{"compound": "AlH(CH3)2 adsorbed on Al-terminated γ-TiAl(110) precovered with 4.4 N(CH3)2 per nm²", "system": "1.37 nm² cell", "method": "rev-vdW-DF2", "remark": "this method missed its lab check on clean surfaces; the layer rearranges into a higher form than its reference, and a lower one may exist; an adsorbed state may be short-lived", "adsorption energy (negative if bound) [eV]": -0.77, "change in adsorption energy from the clean surface (positive if weaker) [eV]": 0.82}
{"compound": "C54-type TiSi2(001), clean and reconstructed, after N adsorption at 0.6 nm⁻²", "system": "1.57 nm² cell", "method": "r²SCAN+rVV10", "remark": "a rebuilt layer, which a real surface needn't reach", "mean Bader charge (added N bonded to 1 Si and 3 Ti) [e]": -1.91, "mean N-Ti bond length (added N bonded to 1 Si and 3 Ti) [Å]": 2.063, "mean N-Si bond length (added N bonded to 1 Si and 3 Ti) [Å]": 1.771}
{"compound": "HCOO coadsorbed with acac on Mo(110) (acac preadsorbed at 2.3 nm⁻²)", "system": "1.75 nm² cell, acac: acetylacetonate", "method": "rev-vdW-DF2", "remark": "the layer has a lower arrangement that the search missed", "shortest bond from adsorbate O to surface Mo [Å]": 2.14, "shortest bond from adsorbate C to surface Mo [Å]": 2.33, "longest O-C bond length within the adsorbate [Å]": 1.37, "C-H bond length within the adsorbate [Å]": 1.10}
{"compound": "ordered Mg0.125Zn0.875Se", "space_group": "F-43m", "system": "Be-for-Zn substitution, an ordered alloy, on the 24g site with 4 Se neighbours at a mean 2.46 Å, with the pure elements as reservoirs", "method": "HSE06 hybrid DFT", "remark": "not checked against measurements", "formation energy with Fermi level in mid gap [eV]": 0.06, "most stable charge with Fermi level in mid gap [e]": 0.00, "formation energy with Fermi level at valence band top (charge 0) [eV]": 0.06}
{"compound": "otherwise hydrogen-covered silicon (110) surface", "system": "reaction C2H2(g) → C2H2* (addition to dangling bonds; one C atom bonds to each site) at two top atoms that face each other across a trough (bare Ge and bare Ge), 1.25 nm² cell", "method": "r²SCAN+rVV10", "remark": "not checked against measurements", "adsorption energy before reaction (negative if bound) [eV]": -0.15, "reaction energy (from the separated reactants to the product) [eV]": -2.22}
{"compound": "wurtzite ZnO with Mn on 33.3% of the cation sites", "system": "stress-free, one quasi-random Zn32Mn16O48 cell, uniform polarization reversal through the layered hexagonal structure", "method": "r²SCAN+rVV10", "remark": "an electronic state is unsure", "volume per cation site (at the transition state) [Å³]": 23.38, "c/a ratio (at the transition state)": 1.302}
{"compound": "one-third dissociated H2S monolayer on zinc-blende ZnS(110) (one molecule per surface Zn, fragments SH and H)", "system": "band of the rock of SH2 bonded to Zn (mixed with the wag of SH2 bonded to Zn; the lower in wavenumber of 2 such; 2 modes per cell) at the reacting site before the step S-H* + HfCl4 → S-HfCl3* + HCl, 1.2 nm² cell", "method": "r²SCAN+rVV10", "harmonic wavenumber (intensity-weighted mean) [cm-1]": 595, "harmonic wavenumber with D in place of H [cm-1]": 425}
{"compound": "gallium phosphide (GaP)", "system": "Sn-for-P substitution, charge +1, spin 1, about C3v symmetry, nucleus: P with 4 Ga at 2.34 to 2.38 Å, 3.88 Å from the atom with the most spin, mean of 6 alike", "method": "PBEsol on HSE06 geometries", "remark": "the ground state is unsure", "net spin on the atom (in its Voronoi cell) [electrons]": 0.067}
{"compound": "aqueous-phase oxidation of Ge(OH)3-SiH3 (a cluster representing SiGe) at the Ge-Si bond by the ClO⁻ ion", "system": "3 further explicit waters, etchant at 1 mol/L, multistep oxidation", "method": "LC-ωPBE-D3(BJ)/SMD//B3LYP-D4", "remark": "this method missed its lab check", "Gibbs energy of the reactant complex relative to the separated reactants (25 °C) [kJ/mol]": 27.7, "Gibbs energy of the first transition state relative to the separated reactants (Si-O forms, 25 °C) [kJ/mol]": 35.0, "Gibbs energy of the intermediate relative to the separated reactants (with the bond whole, 25 °C) [kJ/mol]": 38.4, "Gibbs energy of the second transition state relative to the separated reactants (Ge-O forms, Ge-Si breaks and O-Cl breaks, 25 °C) [kJ/mol]": 41.7, "Gibbs energy of the product complex relative to the separated reactants (25 °C) [kJ/mol]": -408.6}
{"compound": "surface step AlH2(N(CH3)2)* → AlH(N(CH3)2)* + H* on the Al/Ru-terminated RuAl(110) surface", "method": "optB88-vdW//rev-vdW-DF2", "remark": "the same calculation in rev-vdW-DF2 missed its lab check; the top lies below the separated reactants or products", "activation barrier from the adsorbed reactant [eV]": 0.05, "energy of the transition state relative to the gas-phase reactant [eV]": -3.62}
{"compound": "α-cristobalite SiO2(101) surface with 4.9 single silanols/nm²", "system": "etch step (*O)3Si(CH3) + HF(g) + H2O(g) → (*O)3SiF + CH4(g) + H2O(g) (HF replacing CH3, with H2O as the proton's relay), 1.63 nm² cell", "method": "r²SCAN+rVV10", "remark": "other bonds change too", "highest occupied level of the slab (after the step, with any gaseous product gone, relative to vacuum) [eV]": -8.18, "lowest unoccupied level of the slab (after the step, with any gaseous product gone, relative to vacuum) [eV]": -1.57, "change in the cell's outward dipole (after the step, with any gaseous product gone, from the surface before the step) [e Å]": -0.23}
{"compound": "amorphous In-Ga-Zn oxide (In:Ga:Zn = 1:1:2)", "system": "Ga atom (bonded to 4 O; 3.35 Å from the defect) at an O vacancy (charge 0; the missing O was bonded to 2 In and 1 Ga; nearest metals Ga at 1.5 Å, In at 1.7 Å, In at 2.2 Å, Ga at 3.3 Å and Ga at 3.5 Å)", "method": "r2SCAN meta-GGA", "remark": "not checked against measurements; a learned potential made the glass; with the core hole its sign may differ", "initial-state Ga 1s binding-energy shift (relative to its element's mean in the defect-free film) [eV]": -0.17, "initial-state Ga 1s binding-energy shift (relative to the same atom without the defect) [eV]": -0.16}